Simulation summary

orthorhombic HgPbP14 (Pnma), interstitial H / r²SCAN, against HSE06's band edges / trap depth of the deepest defect level, relative to the nearest band edge: 0.61 eV / position of the defect's donor level below E_CBM: 0.61 eV / energy of the defect's acceptor level (E_VBM = 0): 1.43 eV
rhombohedral ordered Sr2NI0.5Cl0.5 (R-3m), C at the N position / r²SCAN+rVV10, against HSE06's band edges / trap depth of the deepest defect level, relative to the nearest band edge: 0.95 eV / position of the defect's donor level below E_CBM: 1.92 eV / energy of the defect's acceptor level (E_VBM = 0): 1.96 eV / classical capture barrier: 0.68 eV